Computed values

According to r2SCAN+rVV10 with HSE06 band edges, a magnesium-on-bismuth substitution (MgBi) in bismuth(III) telluride (space group C2/m) (site 4i at 0.23 0 0.69) has a (+1/−1) transition level above the valence band of 0.42 eV and a (+1/−1) transition level below the conduction band of 0.12 eV. According to r2SCAN meta-GGA, F on O's site next to N on O's site in HfSiO4 (space group I41/amd) has a lowest energy found relative to the nearest-neighbour configuration for defects 4.91 Å apart in charge state 0 of 0.39 eV. According to HSE06 hybrid DFT, an arsenic–nitrogen defect pair (AsSi–NO) in quartz (silicon dioxide) (space group P3221) (remark: the host may rearrange around As_Si–N_O(-2)) has a metastable (−1/−2) double acceptor level above the valence band of 5.60 eV and a metastable (−1/−2) double acceptor level below the conduction band of 2.19 eV. At the PBE0 level, a lithium–tin defect pair (LiGa–SnGa) in monoclinic gallia shows a binding energy Eb (Li_Ga[+1] + Sn_Ga[+1] ⇌ (Li_Ga–Sn_Ga)[+2], energy cost of separating the pair) of -0.06 eV, a binding energy Eb (Li_Ga[0] + Sn_Ga[+1] ⇌ (Li_Ga–Sn_Ga)[+1], energy cost of separating the pair) of 0.20 eV, a binding energy Eb (Li_Ga[−1] + Sn_Ga[+1] ⇌ (Li_Ga–Sn_Ga)[0], energy cost of separating the pair) of 0.55 eV and a binding energy Eb (Li_Ga[−2] + Sn_Ga[+1] ⇌ (Li_Ga–Sn_Ga)[−1], energy cost of separating the pair) of 0.98 eV. At the HSE06 hybrid DFT level, a (010)-oriented LiCrSi2O6 pyroxene surface (space group P21/c) (outermost layer half a plane of Li2O4, subsurface CrSi2O2, O, O, O, O, CrSi2O2 and Li2O4, from the bulk band edges) shows a VBM depth below vacuum of 8.83 eV. At the DD-RSH-CAM level, a lithium-on-beryllium substitution (LiBe) in BeSnAsP (space group I212121) shows a (0/−1) acceptor level above the valence band of 0.03 eV and a (0/−1) acceptor level below the conduction band of 1.38 eV. According to r2SCAN with HSE06 band edges, a barium-on-cesium substitution (BaCs) in caesium hexafluorohafnate (space group P-3m1) (remark: further charges may be stable) has an emission FWHM at 300 K for hole capture in charge state 0 of 0.78 eV. According to r2SCAN meta-GGA, migration of the platinum interstitial in ordered zinc blende In0.5Ga0.5As (neutral charge state) has an Em (3D) of 0.67 eV.